crystal, space group, case, method, remark, result
otherwise H-covered Si(001)-2×1, -, "band of the Ge-H stretch of GeH2 bonded to two Si (the lower in wavenumber of 2 such; one mode per cell) at the reacting site before the step Cl* + H* → HCl(g) (with one atom from each of two neighbouring top atoms that aren't dimerised (GeH-Cl and GeH-H); each site atom also has an outer H), 2.4 nm² cell", r2SCAN+rVV10, -, harmonic wavenumber 2082 cm-1; anharmonic wavenumber (Morse estimate) 2003 cm-1; harmonic wavenumber with D in place of H 1481 cm-1
"In-Ga-Zn oxide (amorphous, 1:1:2 metal atomic ratio)", -, "O atom (of a hydroxyl; neighbours Zn at 2.10 Å (which has 4 O), In at 2.18 Å (6 O), In at 2.35 Å (5 O); H at 0.996 Å; 1.0 Å from the defect) at interstitial H (charge +1; as a hydroxyl; nearest metals Zn at 2.2 Å, Zn at 2.5 Å, In at 2.6 Å, In at 2.8 Å and In at 2.8 Å)", LAK ΔSCF on r2SCAN geometries, "a learned potential made the glass; without the cell's charged background, about 0.2 eV higher per unit of positive charge", core-level O 1s binding-energy shift (relative to its element's mean in the defect-free film) 1.39 eV
low-cristobalite SiO₂(101) with 4.9 single silanol groups per square nanometre, -, "reaction O-WF5* + SiH4 → O-WHF4* + SiH3F (ligand swap with a co-reactant; following O-H* + WF6 → O-WF5* + HF; the grafted W is bonded to one O of the surface), 1.63 nm² slab cell", r2SCAN+rVV10, -, zero-point correction to the activation barrier (from the adsorbed state) 0.06 eV; zero-point correction to the transition-state energy (relative to the separated reactants) 0.10 eV; zero-point correction to the adsorption energy before reaction 0.04 eV; zero-point correction to the reaction energy (from the separated reactants to the separated products) 0.04 eV
tetragonal Nb₄N₃, I4/mmm, "Cu_{N}, energetically preferred inequivalent site, rich-limit μ set by the bulk elements or by vacancies forming spontaneously, secondary compounds excluded", PBEsol on r2SCAN geometries, not checked against measurements, "solution energy (Nb-rich, Cu from bulk Cu) 3.21 eV; solution energy (N-rich, Cu from bulk Cu) 5.92 eV"
bilayer of α-In2Se3-type Ga2S3 (fourfold side up) on α-In2Se3-type Ga2S3 (fourfold side down) sliding from AbBcA BcAaB to AbBcA CaBbC stacking, -, "atomic planes listed from the bottom, A/B/C for anions and a/b/c for cations", LDA, not checked against measurements; the LDA lacks long-range dispersion, interlayer binding energy (in AbBcA BcAaB stacking) 9.60 meV/Å²
isolated neutral O–Cu atom pair, -, "lab energies for O on stationary Cu, classical scattering off the repulsive wall of the lowest electronic state found", scalar-relativistic r2SCAN, not checked against measurements, nuclear stopping cross section (at 125 eV) 85.6 eV Å²; nuclear stopping cross section (at 376 eV) 147 eV Å²; nuclear stopping cross section (at 1252 eV) 243 eV Å²; nuclear stopping cross section (at 3755 eV) 327 eV Å²
near-interface O vacancy in the nitrided SiO₂/4H-SiC system on the polar (0001) and (000-1) faces, -, "4.3 Å into the amorphous SiO2 from interface 2, the C face, (000-1), of 4H-SiC against nitrided SiO2, at a site bonded to 2 Si, Fermi level at the VBM of 4H-SiC, against O2 molecules", HSE06, one site in one model; not converged with the cell's size; not checked against measurements, formation energy (charge +2) 5.31 eV
oxidative-addition intermediate for Pt(CH₃)₂(g) + SiH₂Cl₂(g) → Pt(SiH₂Cl)(CH₃)₂Cl(g), -, "singlet, both breaking and forming bonds present", ωB97M-V//ωB97X-D3(BJ), not checked against measurements, enthalpy at 298 K relative to the separated reactants -100.9 kJ/mol
hcp Ru Σ7 (213̄0)[0001] symmetrical tilt grain boundary with Re impurity, -, "solute on the roomiest Ru site, 0.61 nm² of boundary per solute atom", r2SCAN, this method missed its lab check, segregation energy from a substitutional site in bulk Ru (negative if bound) 0.13 eV
amorphous Si₃N₄ with 4.3 NH₂ and 4.3 NH per 100 Å² of surface, -, "reaction [CHO2]* + Hf(NMe2)4 → NMe2* + [CHO2]Hf(NMe2)3 (Hf(NMe2)4 = tetrakis(dimethylamido)hafnium) at a full inhibitor layer of HCOOH (bound by HCOOH + NH2* → CHO2* + NH3; 4.3 per nm²), less one molecule per cell,, lateral cell area: 1.16 nm²", r2SCAN+rVV10, an unconfirmed saddle; one patch of a glass that a learned potential made; the slab has a lower form, reacting Hf-O distance at the transition state 2.90 Å; reacting N-Si distance at the transition state 2.46 Å; reacting Hf-N distance at the transition state 2.25 Å; reacting O-Si distance at the transition state 1.78 Å
bare Pt(111), -, "reaction Hf(NMe2)4 → C8H23HfN4* + H* (by C-H scission; Hf(NMe2)4 = tetrakis(dimethylamido)hafnium) at a full inhibitor layer of butanethiol (bound by BuSH → C4H9S* + ½ H2; 5.4 per nm²), less one molecule per cell,, 1.67 nm² cell, gas at 10 Pa", transition-state theory on optB88-vdW//r2SCAN+rVV10, not checked against measurements; an unconfirmed saddle; with estimated vibrations, Arrhenius activation energy of the reaction from the adsorbed state (250 °C) 1.81 eV; log10 of the rate constant of the reaction from the adsorbed state in s⁻¹ (250 °C) -8.2; log10 of the reaction probability per collision (250 °C) -17.1
gas-phase reaction e + TeO₂F → TeO₂ + F⁺ + 2e, -, -, PBE0-D3(BJ)//ωB97X-D3(BJ), not checked against measurements, thermochemical threshold energy at 0 K 19.99 eV
lutetium-doped wurtzite Al₀.₆₇Sc₀.₃₃N (16.7% of cation sites), -, "stress-free, Al₂₄Sc₁₆Lu₈N₄₈ SQS supercell, one configuration", r2SCAN+rVV10, -, longitudinal sound speed along c at open circuit 6.89 km/s
gas-phase ion-pair formation e⁻ + CH2=C=O → CHCO⁺ + H⁻ + e⁻, -, parent molecule: ketene, PBE0-D3(BJ)//ωB97X-D3(BJ), not checked against measurements, thermochemical threshold energy at 0 K 13.66 eV
Y-doped tetragonal (P42/nmc) ZrO₂ with Y on 12.5% of cation sites and compensating vacancies on 3.12% of O sites, -, "stress-free, Zr₂₈Y₄O₆₂ SQS supercell, one configuration", r2SCAN+rVV10, -, effective coordination number of Y 7.8; mean bond length of Y 2.331 Å; effective coordination number of Zr 6.8; mean bond length of Zr 2.156 Å; effective coordination number of O 3.5; mean bond length of O 2.174 Å
Pd2/Mo(110), -, "lowest-energy structure found, unreacted with the surface", RPBE, the same calculation in r2SCAN+rVV10 missed its lab check, binding energy per atom against isolated adatoms (positive if bound) 0.02 eV; energy to detach one atom as an isolated adatom 0.03 eV; binding energy per atom against free atoms (positive if bound) 3.78 eV
the gas-phase dissociative electron attachment e⁻ + GeH2(tBu) → GeH(tBu) + H⁻, -, -, CCSD(T)//ωB97X-D3(BJ), not checked against measurements, thermochemical threshold energy at 0 K 1.70 eV
aqueous [WO2(C2H4O2)2(OH)2], -, "octahedral, singlet, ligand bound by 2 carboxyl O, protonated at carboxyl O ×2; ligand, in any protonation state: acetate", B3LYP-D4/C-PCM with 12 explicit outer waters, -, mean bond length from W to the ligand's carboxyl O 2.302 Å; mean bond length from W to oxo 1.742 Å; mean bond length from W to hydroxide 1.950 Å; number of hydrogen bonds donated to the outer waters 2; number of hydrogen bonds accepted from the outer waters 4
bare RuAl(110), -, "C atom (bonded to 3 F, and to Ru of the surface) of intact adsorbed CF3, coverage 1.00 per nm²", r2SCAN+rVV10, "at best metastable, as a reacted form is lower", shortest bond length C-F 1.35 Å; longest bond length C-F 1.45 Å; bond length C-Ru (to the surface) 2.08 Å; height above the adsorbate-free surface's top heavy atom 2.1 Å
"GaN with 50% cation-site Sc doping in the layered-hexagonal (h-BN-type) phase, layers held planar", -, "stress-free, Ga₂₄Sc₂₄N₄₈ SQS supercell, one configuration", PBEsol, -, lattice constant a 3.520 Å; lattice constant c 4.488 Å
rock-salt-structured MgO with Mg-site Sr substitution (2 in 16 f.u.), -, "one quasi-random cell, stress-free, space group Fmmm, pseudocubic axes a ≤ b ≤ c, single domain at 0 K and fixed strain", r2SCAN+rVV10 with PBEsol's Born charges and ε∞, "this method missed its lab check; r2SCAN+rVV10 misses the rise in permittivity seen in real (Be,Mg)O films", mean static permittivity 17.4; static permittivity along a 16.1; static permittivity along b 16.1; static permittivity along c 19.8
Al-terminated γ-TiAl(110) bearing a C₂H₅ adlayer, -, simulation cell of 1.37 nm² in the surface plane, rev-vdW-DF2, "the surface itself rearranges; at best metastable in rev-vdW-DF2; may be far too high, as forms that rebuild the surface were set aside", work function (9.5 per nm²) 3.83 eV; mean Bader charge per adsorbate (9.5 per nm²) -0.80 e
amorphous Ga-Zn oxide (Ga:Zn = 5:1), -, "O atom (bonded to 3 Ga; to 4 Ga without the defect; 3.98 Å from the defect) at interstitial H (charge -1; as a hydroxyl; nearest metals Ga at 2.3 Å, Ga at 2.4 Å, Ga at 2.4 Å, Ga at 2.9 Å and Ga at 3.0 Å)", LAK on r2SCAN geometries, "such values missed their lab check; a learned potential made the glass; metals trap two of the electrons, and in HSE06 such forms are almost never as stable as charge +1", quadrupole coupling C_Q of ¹⁷O 5.72 MHz
vacuum-separated Hf₀.₅Zr₀.₅O₂ (100) slab containing 6 cation layers and constructed from the monoclinic structure (space group P21/c), -, "layered Hf/Zr ordering, 4 adsorbed H₂O per face, 27 Å² surface cell", r2SCAN+rVV10, not checked against measurements; some molecules are loosely bound and turn easily; sensitive to the arrangement of H, mean bond length of O bound to 4 cations (at the face with the lower vacuum level) 2.18 Å; mean Bader charge of O bound to 4 cations (at the face with the lower vacuum level) -1.35 e; mean bond length of OH bound to 1 cation (at the face with the lower vacuum level) 2.02 Å; mean Bader charge of OH bound to 1 cation (at the face with the lower vacuum level) -0.66 e; mean bond length of OH bound to 2 cations (at the face with the lower vacuum level) 2.12 Å; mean Bader charge of OH bound to 2 cations (at the face with the lower vacuum level) -0.67 e